Crystal & Space group & Case & Functional & EA [eV] \\
\hline
Ge2 Mg1 Sr3(0 1 1) slab & Ibam & top layer Ge, then Sr, from the bulk band edges & r2SCAN & 2.73 \\
zinc-blende magnesium telluride(2 1 0) slab & - & top layer half a layer of Te, then Mg, from the bulk band edges & r²SCAN+rVV10 & 3.64 \\
Gd3CI3 & P21/m & (001) surface, ending in 2 I over Gd, from the bulk band edges & HSE06 & 3.03 \\
Ca1 F5 Ti1(0 0 1) slab & C2/c & top layer half a layer of CaF, then F, from the bulk band edges & HSE06 & 3.27 \\
Ge-fresnoite (barium titanium germanate) & P4bm & (1 1 0) slab, top layer half a layer of O, then Ti2O2, from the bulk band edges & HSE06 & 3.02 \\
ordered GeSe0.75S0.25(1 -1 2) slab & P-1 & top layer SeS, then 2 Se and 4 Ge, from the bulk band edges & r²SCAN+rVV10 & 4.23 \\
Li1 O4 Si1 Y1(0 1 1) slab & P21/c & top layer Li, then O, from the bulk band edges & r2SCAN & 0.18 \\
Ca1 Mn1 Sn1(0 0 1) slab & P4/nmm & top layer Ca, then Sn, from the bulk band edges & HSE06 & 2.26 \\
O6 Sb1 Sr2 Y1(1 0 -1) slab & P21/c & top layer O, then O and O, from the bulk band edges & r2SCAN & 1.57 \\
Cu1 O3 Y1(1 0 0) slab & Pbcm & top layer YO2, then O, from the bulk band edges & HSE06 & 3.98 \\
SrZrN2 & R-3m & (10-17) surface, ending in half a plane of Sr over N, from the bulk band edges & HSE06 & 1.53 \\
C8H2Mn2O6(11-20) slab & R-3 & top layer MnO, then O, from the bulk band edges & r²SCAN+rVV10 & 2.91 \\
yttrium platinum antimonide (YPtSb) & F-43m & (3 1 1) slab, top layer Pt, then Sb, from the bulk band edges & r2SCAN & 4.02 \\
pyrite-type SiN2(2 0 1) slab & - & top layer N, then N and 2 Si, from the bulk band edges & r2SCAN & 1.17 \\
ordered MgSe0.75S0.25(1 1 0) slab & Pmn21 & top layer MgS, then MgSe, from the bulk band edges & HSE06 & 2.93 \\
Ba4 O12 Ti1 Zr3(1 1 0) slab & I4mm & top layer half a layer of O, then Ba2Zr2O2, from the bulk band edges & r2SCAN & 3.17 \\